{"compound": "NiRuY2Zn", "space_group": "Imm2", "method": "r2SCAN", "mean atomic volume [Å³ per atom]": 19.1}
{"compound": "AlAsIn3P3", "space_group": "R3m", "method": "LDA", "calculated energy gap [eV]": 0.51}
{"compound": "InP", "space_group": "I4/m", "system": "at 2 GPa", "method": "optB86b-vdW", "calculated energy gap [eV]": 0.00, "experiment": "InP (phase not stated) at ambient pressure: band gap 1.42 eV (0 K, direct, at zone centre)"}
{"compound": "Cs2Rb6Se3Te", "space_group": "Fmm2", "method": "SevenNet-0 (machine-learned potential)", "bulk modulus B0 [GPa]": 13}
{"compound": "HfZrO4", "space_group": "I-4m2", "system": "+1.5% biaxial strain in the (001) plane", "method": "PBEsol", "remark": "without LO-TO splitting", "highest optical phonon frequency at Γ [cm⁻¹]": 600}
{"compound": "AlCd2NaS4", "space_group": "I-42m", "method": "r²SCAN+rVV10+SOC", "hole effective mass (harmonic mean over directions) [mₑ]": 0.801}
{"compound": "AgNiP", "space_group": "F-43m", "method": "PET-OMat-S (machine-learned potential)", "longitudinal wave velocity of the polycrystalline aggregate [km s⁻¹]": 4.424, "isotropic aggregate VS [km s⁻¹]": 1.537, "Debye temperature from elastic constants [K]": 209.9}
{"compound": "InSe", "space_group": "C2/m", "system": "+0.75% biaxial strain in the (100) plane", "method": "HSE06+D3", "calculated energy gap [eV]": 1.82, "experiment": "unstrained InSe (phase not stated): band gap 1.2 eV"}
{"compound": "BaGaO5Ta", "space_group": "C2/c", "method": "r²SCAN+D3(BJ)", "calculated energy gap [eV]": 3.96}
{"compound": "chalcopyrite As2GeZn", "space_group": "I-42d", "system": "+1.2% biaxial strain in the (001) plane", "method": "r2SCAN", "strain along the (001) plane normal [%]": -1.104}
{"compound": "CuHf2Ni", "space_group": "Amm2", "method": "PBEsol", "remark": "without LO-TO splitting", "highest optical phonon frequency at Γ [cm⁻¹]": 222}
{"compound": "Ga2Mg3O6", "space_group": "R3m", "method": "r2SCAN", "remark": "doubtful", "hole effective mass (harmonic mean over directions) [mₑ]": 2.624}
{"compound": "Au4V", "space_group": "I4/m", "method": "MACE-MPA-0 (machine-learned potential)", "remark": "not the ground state; without LO-TO splitting", "highest optical phonon frequency at Γ [cm⁻¹]": 140}
{"compound": "S2ScTl", "space_group": "P6_3/mmc", "method": "TM", "mean atomic volume [Å³ per atom]": 22.7}
{"compound": "RbKTl2BrCl3", "space_group": "Pm", "method": "EV93", "calculated minimum direct energy gap [eV]": 4.159}
{"compound": "HgTe3Zn2", "space_group": "I2_12_12_1", "method": "HISS", "calculated minimum direct energy gap [eV]": 1.018}